Calculated properties

formula  space group  system  theory  remark  result
Sr4MnPdO6  C2/m  -  LDA  doubtful: it includes the strain energy of another functional's geometry  ΔH$_{f}$ -2.64 eV atom⁻¹
Nb2 Sb1 Ti1  P4$_{2}$/mmc, no. 131  -  MACE-MPA-0 (machine-learned potential)  -  average volume per atom 18.5 Å³ per atom
Ga2TaBiO8  Cmmm  on the lattice of Ga2TaSbO8  vdW-DF3-opt1  -  calculated electronic band gap 0.56 eV
Al1 In1 Te2  R-3m, no. 166  -  PBEsol  -  elastic constant C$_{13}$ 30.81 GPa; elastic constant C$_{33}$ 38.68 GPa; elastic constant C$_{44}$ 24.53 GPa; unscreened plasma energy averaged over polarisation directions 3.761 eV; intraband plasma frequency ω$_{p}$ (E ∥ ab) 3.538 eV; Drude plasma energy ħω_p along the c axis 4.173 eV
As2 W1  C2/m, no. 12  ε$_{biax}$ = +2.4% in the (010) plane  r²SCAN  without LO-TO splitting  highest-frequency Γ mode without LO–TO splitting 262 cm^-1
F1 H1 La2 S1 Se1  P3m1, no. 156  1:1 superlattice  SevenNet-l3i5 (machine-learned potential)  -  average volume per atom 19.8 Å³ per atom
Al1 In1 Pt6  P4/mmm, no. 123  -  r²SCAN+rVV10  -  electronic density of states near the Fermi level (within about 0.2 eV) 0.701 states/eV per atom
Al1 B1 In2 P4  Amm2, no. 38  -  r²SCAN  -  average volume per atom 20.5 Å³ per atom
Ga1 Li1 S1 Se1  Cm, no. 8  -  optB88-vdW  -  hole effective mass (harmonic mean over directions) 0.576 m0
Al1 Hf1 Ir1 Os1  F-43m, no. 216  -  r²SCAN  -  density 15.91 g cm⁻³; average distance from each atom to its closest neighbor 2.711 Å; unit cell dimension a 6.261 Å; average Hf-site bond length (8 nearest neighbors) 2.711 Å
Mn1 Pt1 S4  P-1, no. 2  -  r²SCAN+rVV10  -  Hill-averaged shear modulus G$_{H}$ 26.00 GPa; Young's modulus E in the Hill approximation 64.33 GPa; ω$_{max}$(Γ) of the simulation cell 355.8 cm^-1; maximum atom-resolved spin moment 3.091 Bohr magnetons; Poisson's ratio (Hill) 0.237
TaVSn2  I4mm  -  PET-OMAD-S (machine-learned potential)  -  lowest Γ-point phonon frequency excluding acoustic modes (imaginary reported as negative) 69.98 cm^-1